Task: estimate the r2SCAN result for Fe3Co in P21/m.
Answer: magnetisation μ_0M 2.49 T and electron spin polarisation at ε_F -40 %
In the lab, Fe3Co (phase not stated) shows a saturation magnetisation of 2.504 T (298 K).

Q: What does r2SCAN give for Ba7Ta3O15 in P1?
A: The magnetisation μ_0M is 0.028 T.

Task: estimate the r2SCAN result for Y3Zn2Al3 in Cmcm.
Answer: magnetisation μ_0M 0.055 T and electron spin polarisation at ε_F 34 %

Task: estimate the r2SCAN+U result for ZnMn2GeO6 in R3.
Answer: magnetisation μ_0M 0.92 T

Task: estimate the r2SCAN result for Fe2Pd5Au2 in C2/m.
Answer: magnetisation μ_0M 0.69 T and electron spin polarisation at ε_F -56 %

Q: What does r2SCAN+U+rVV10 give for K2NaCu2Cl6 in C2/m?
A: The magnetisation μ_0M is 0.041 T and the electron spin polarisation at ε_F is -100 %.

Q: What does r2SCAN give for MnFe3 in Fm-3m?
A: The magnetisation μ_0M is 2.72 T and the electron spin polarisation at ε_F is -69 %.

Task: estimate the r2SCAN result for Ca6Pb2N in Fm-3m.
Answer: magnetisation μ_0M 0.047 T

Task: estimate the r2SCAN result for Ba3LaIr2O9 in P63/mmc.
Answer: magnetisation μ_0M 0.049 T and electron spin polarisation at ε_F -70 %

Q: What does r2SCAN give for La2Mn3IrSi4 in P-4m2?
A: The magnetisation μ_0M is 0.23 T and the electron spin polarisation at ε_F is 24 %.

Task: estimate the r2SCAN result for KGdP4O12 in P21/c.
Answer: magnetisation μ_0M 0.34 T

Task: estimate the r2SCAN result for FrCr3S5 in C2/m.
Answer: magnetisation μ_0M 0.19 T